DFT results

NaPb2IO6 in Pa-3, (111) surface / r²SCAN (remark: perhaps lowered by a distortion) / surface energy: 0.55 J/m²
Cu3Ta7O19 in P-1, (1-10) surface / r2SCAN+U / surface energy: 1.15 J/m²
WNiSe2Cl2(01-13) slab in P3m1 / r2SCAN+rVV10 (remark: may be polar) / surface energy: 0.80 J/m²
PbDy2N(10-11) slab in P6_3/mmc / r²SCAN / surface energy: 1.16 J/m²
Al2Ga3La3O12(100) slab in Ia-3d / r²SCAN (remark: may be polar) / surface energy: 1.45 J/m²
Al2GaCo(130) slab in Cmcm / r²SCAN / surface energy: 1.40 J/m²
lutetium orthoborate (LuBO3) in P6_3/m, (20-21) slab / r²SCAN / surface energy: 1.29 J/m²
SnCs2Ge(110) slab in P-42c / r²SCAN / surface energy: 0.20 J/m²